- Pd2PtFe9 (P-3m1, #164), (0001) facet, 6.4 Å thick film: DFT-PBEsol density of states N(E) averaged over approximately EF ± 0.2 eV 1.290 states/eV per atom, largest local magnetic moment (spin contribution) 2.856 μ_B
- YBr3, neutral Br vacancy in a sheet, 32-atom cell, Br-rich: DFT-PBEsol (remark: doubtful: the cell's symmetry or starting geometry may have kept it from a lower structure) ΔEf 4.11 eV
- GaAu2BaGe (I-4m2, #119): SG4 density of states N(E) averaged over approximately EF ± 0.4 eV 0.479 states/eV per atom
- Mo3WS2Te6 (Pm, #6): HSE06+D3(BJ) density of states N(E) averaged over approximately EF ± 0.4 eV 0.191 states/eV per atom